{"compound": "pristine Ru(0001)", "system": "surface Ru atom (bonded to 9 Ru, and to Co of the adsorbate; level with the adsorbate-free surface's top heavy atom; one of 3 alike) beside the adsorbed product of the step Co(C5H5)(CO)* → Co(C5H5)* + CO* (earlier: CoCp(CO)2 dissociates at its bond to CO), surface coverage 0.99 nm⁻²", "method": "r2SCAN+rVV10", "remark": "not fully relaxed in its magnetic state; may be in another magnetic state; the product may have lower forms", "shortest Ru-Ru bond distance [Å]": 2.56, "length of the longest ruthenium–ruthenium bond [Å]": 2.90, "ruthenium–cobalt bond distance to the adsorbate [Å]": 2.39}